When In₅P₂AsSb₂ [I4̄m2] is calculated with r²SCAN+SOC, the formation energy per atom is -0.29 eV/atom.
When W₂ZnSe₄ [Fd3̄m] is calculated with PBEsol, the formation energy per atom is -0.02 eV/atom.
We ran r2SCAN on MgAg4Zn2Ga [P4/mmm] and found that its formation energy per atom is -0.05 eV/atom.
We ran TPSS on MoCu₂ [I4/mmm] (remark: doubtful: it includes the strain energy of another functional's geometry) and found that its formation energy per atom is 0.19 eV/atom.
We ran PET-MAD-S 1.6 (machine-learned potential) on Cd₂Hg₂ZnS₅ [R3m] and found that its formation energy per atom is -0.60 eV/atom.
When Hg₃STe₂ [Imm2] is calculated with r2SCAN, the formation energy per atom is -0.19 eV/atom.
We ran PBEsol on MnGa₂In₆ [P6̄2m] (remark: doubtful: it relaxed to a cell whose proportions differ from the given one's by over 8%) and found that its formation energy per atom is 0.10 eV/atom.
When Ga₄AlN₅ [I4̄m2] is calculated with PET-MAD-S 1.6 (machine-learned potential), the formation energy per atom is -0.87 eV/atom.
We ran PET-MAD-S 1.6 (machine-learned potential) on Ag₃Al₅ [Cmm2] and found that its formation energy per atom is -0.02 eV/atom.
When Fe2Pd3Zn [P4/mmm] is calculated with LDA, the formation energy per atom is -0.16 eV/atom.
When Al₂PSbO₈ [Cmmm] is calculated with r²SCAN+D3(BJ), the formation energy per atom is -2.45 eV/atom.
When B₂Al₂NP₃ [C2] is calculated with r2SCAN, the formation energy per atom is -0.48 eV/atom.
We ran SevenNet-0 (machine-learned potential) on ZrSn3S4Se4 [P3m1] (remark: doubtful: it includes the strain energy of another functional's geometry) and found that its formation energy per atom is -0.62 eV/atom.
When BeHgCdSe₃ [Imm2] is calculated with HSE06, the formation energy per atom is -0.59 eV/atom.
When Ag₃PSe₄ [P4̄3m] is calculated with TPSS, the formation energy per atom is 0.01 eV/atom.
When Ti3N [P6322] is calculated with r2SCAN, the formation energy per atom is -1.09 eV/atom.
When K₂PbZnF₆ [Fm3̄m] is calculated with LAK (remark: doubtful: it includes the strain energy of another functional's geometry), the formation energy per atom is -2.88 eV/atom.
We ran rev-vdW-DF2 on AgTaCu₂ [P6̄m2] (remark: doubtful: it includes the strain energy of another functional's geometry) and found that its formation energy per atom is 0.18 eV/atom.
We ran PBEsol on FeCoB [Ima2] and found that its formation energy per atom is -0.35 eV/atom.
When Ba₂AgO₂F [R3̄m] is calculated with optB86b-vdW, the formation energy per atom is -2.47 eV/atom.
When Pt2CoNi [C2/m] is calculated with LDA (remark: doubtful: it includes the strain energy of another functional's geometry), the formation energy per atom is 0.02 eV/atom.
When YTl₂BiSe₄ [P2/m] is calculated with LDA (remark: doubtful: it includes the strain energy of another functional's geometry), the formation energy per atom is -0.85 eV/atom.
We ran BEEF-vdW on NaScSe₂ [P3̄m1] and found that its formation energy per atom is -1.59 eV/atom.
When Nb6C3N [R3] is calculated with r²SCAN+SOC, the formation energy per atom is -0.79 eV/atom.
When CdIrNiPb [F4̄3m] is calculated with r²SCAN-L, the formation energy per atom is 0.26 eV/atom.
We ran SevenNet-0 (machine-learned potential) on TaCu₃Al₂ [P4/mmm] (remark: doubtful: it relaxed to a cell whose proportions differ from the given one's by over 8%) and found that its formation energy per atom is -0.14 eV/atom.
We ran r2SCAN on In₅GaN₆ [C222] and found that its formation energy per atom is -0.16 eV/atom.
When YZrIn₂ [Fm3̄m] is calculated with r2SCAN, the formation energy per atom is -0.38 eV/atom.
When ZnAg (β-brass (B2), Pm-3m) is measured, the formation enthalpy is -6.27 kJ/mol (298 K). When ZnAg [P4/nmm] is calculated with HSE06 (remark: doubtful: it includes the strain energy of another functional's geometry), the formation energy per atom is -0.04 eV/atom.
We ran r²SCAN+D3(BJ) on In₂Ga₂TeS₅ [Cm] and found that its formation energy per atom is -0.78 eV/atom.
We ran RPA@r²SCAN on Ta3Sb [Pm-3m] and found that its formation energy per atom is -0.08 eV/atom.
When Mn₂Co₄In₅Ga [I4/mmm] is calculated with r2SCAN (remark: doubtful), the formation energy per atom is 0.10 eV/atom.